DFT results

Within r²SCAN, La3Sn (space group I4/mmm) is found to have an optical dielectric constant (real part, 633 nm) of -6.1 and an imaginary part of the dielectric function at 633 nm of 18.
Within r²SCAN, Nb$_{2}$Zn$_{2}$Al (space group Cmmm, orthorhombic) is found to have an optical dielectric constant (real part, 633 nm) of 2.5 and an imaginary part of the dielectric function at 633 nm of 24.
Mg$_{2}$Rh$_{3}$Ga$_{2}$ (space group C2/m, monoclinic) was studied in r²SCAN, where its optical dielectric constant (real part, 633 nm) equals -2.4 and its imaginary part of the dielectric function at 633 nm equals 17.
Within r2SCAN+U, Rb$_{3}$Cu$_{2}$F$_{6}$ (space group I4/mmm, tetragonal) is found to have an optical dielectric constant (real part, 633 nm) of 1.9 and an imaginary part of the dielectric function at 633 nm of 0.12.
BaMgAg$_{2}$Au (space group Imm2, orthorhombic) was studied in r²SCAN, where its optical dielectric constant (real part, 633 nm) equals -10 and its imaginary part of the dielectric function at 633 nm equals 9.8.
Within r²SCAN, CaMgAu (space group I4/mmm, tetragonal) is found to have an optical dielectric constant (real part, 633 nm) of -16 and an imaginary part of the dielectric function at 633 nm of 13.
ScRuSi$_{2}$ (space group Pnma, orthorhombic) was studied in r²SCAN, where its optical dielectric constant (real part, 633 nm) equals 13 and its imaginary part of the dielectric function at 633 nm equals 20.
Within r²SCAN, NiAs-type BeTe (space group P63/mmc) is found to have an optical dielectric constant (real part, 633 nm) of 29 and an imaginary part of the dielectric function at 633 nm of 11.
Within r²SCAN, Sc4MgC2Sb (space group P-6m2) is found to have an optical dielectric constant (real part, 633 nm) of 0.22 and an imaginary part of the dielectric function at 633 nm of 11.
MgZr$_{4}$C$_{2}$Bi (space group P$\bar{6}$m2, hexagonal) was studied in r²SCAN, where its optical dielectric constant (real part, 633 nm) equals -2.4 and its imaginary part of the dielectric function at 633 nm equals 15.
Within r²SCAN, CaCu6Ga12 (space group R-3m) is found to have an optical dielectric constant (real part, 633 nm) of -31 and an imaginary part of the dielectric function at 633 nm of 31.
Ba3Rh7In2 (space group R-3m) was studied in r²SCAN, where its optical dielectric constant (real part, 633 nm) equals -6.4 and its imaginary part of the dielectric function at 633 nm equals 21.
Sn3IrS8 (space group R-3m) was studied in r2SCAN+rVV10, where its optical dielectric constant (real part, 633 nm) equals 8.9 and its imaginary part of the dielectric function at 633 nm equals 1.8.
Within r²SCAN, SrLa$_{2}$Sn$_{2}$ (space group P4/mbm, tetragonal) is found to have an optical dielectric constant (real part, 633 nm) of 3.6 and an imaginary part of the dielectric function at 633 nm of 18.
YPd3In2 (space group P-3m1) was studied in r²SCAN, where its optical dielectric constant (real part, 633 nm) equals -6.5 and its imaginary part of the dielectric function at 633 nm equals 8.6.
Within r2SCAN+rVV10, Ba$_{2}$Y$_{3}$S$_{6}$ (space group C2/m, monoclinic) is found to have an optical dielectric constant (real part, 633 nm) of 3.7 and an imaginary part of the dielectric function at 633 nm of 0.46.
Within r²SCAN, Ti$_{3}$GaCN (space group P$\bar{3}$m1, trigonal) is found to have an optical dielectric constant (real part, 633 nm) of 2.1 and an imaginary part of the dielectric function at 633 nm of 21.
PtRhTe2 (space group Amm2) was studied in r²SCAN, where its optical dielectric constant (real part, 633 nm) equals 2.5 and its imaginary part of the dielectric function at 633 nm equals 17.
Ta2VMn (space group P4/mmm) was studied in r²SCAN, where its optical dielectric constant (real part, 633 nm) equals 5.0 and its imaginary part of the dielectric function at 633 nm equals 22.
Within r²SCAN, TaW$_{3}$Mo$_{8}$ (space group Cmmm, orthorhombic) is found to have an optical dielectric constant (real part, 633 nm) of 0.13 and an imaginary part of the dielectric function at 633 nm of 30.
Within r²SCAN, Ta$_{6}$RhSb (space group Pm$\bar{3}$, cubic) is found to have an optical dielectric constant (real part, 633 nm) of -6.3 and an imaginary part of the dielectric function at 633 nm of 42.
YScPt$_{2}$ (space group P4/mmm, tetragonal) was studied in r²SCAN, where its optical dielectric constant (real part, 633 nm) equals -6.0 and its imaginary part of the dielectric function at 633 nm equals 8.9.
Within r²SCAN, YZr$_{3}$N$_{4}$ (space group Pm$\bar{3}$m, cubic) is found to have an optical dielectric constant (real part, 633 nm) of -8.9 and an imaginary part of the dielectric function at 633 nm of 1.0.
Within r²SCAN, ordered Hf$_{0.5}$Zr$_{0.5}$Nb (space group Cmm2, orthorhombic) is found to have an optical dielectric constant (real part, 633 nm) of -8.9 and an imaginary part of the dielectric function at 633 nm of 13.
Within r²SCAN, Ba2InZrO6 (space group Fm-3m) is found to have an optical dielectric constant (real part, 633 nm) of 2.2 and an imaginary part of the dielectric function at 633 nm of 0.25.
Within r²SCAN, NiCu$_{3}$Ga$_{2}$ (space group C2/m, monoclinic) is found to have an optical dielectric constant (real part, 633 nm) of -6.0 and an imaginary part of the dielectric function at 633 nm of 15.
La$_{2}$RhPtP$_{2}$ (space group P$\bar{6}$m2, hexagonal) was studied in r²SCAN, where its optical dielectric constant (real part, 633 nm) equals 1.6 and its imaginary part of the dielectric function at 633 nm equals 9.6.
Within r²SCAN, La4Ru2Zn3 (space group C2/m) is found to have an optical dielectric constant (real part, 633 nm) of 1.6 and an imaginary part of the dielectric function at 633 nm of 19.
Within r²SCAN, MnIr3Al4 (space group Pmmm) is found to have an optical dielectric constant (real part, 633 nm) of 0.30 and an imaginary part of the dielectric function at 633 nm of 14.
Within r²SCAN, Y$_{6}$NS$_{5}$ (space group C2/m, monoclinic) is found to have an optical dielectric constant (real part, 633 nm) of -5.8 and an imaginary part of the dielectric function at 633 nm of 3.2.
Ta$_{8}$CN$_{7}$ (space group Fm$\bar{3}$m, cubic) was studied in r²SCAN, where its optical dielectric constant (real part, 633 nm) equals -26 and its imaginary part of the dielectric function at 633 nm equals 9.7.
Within r²SCAN, VRh$_{6}$Al (space group P4/mmm, tetragonal) is found to have an optical dielectric constant (real part, 633 nm) of -22 and an imaginary part of the dielectric function at 633 nm of 47.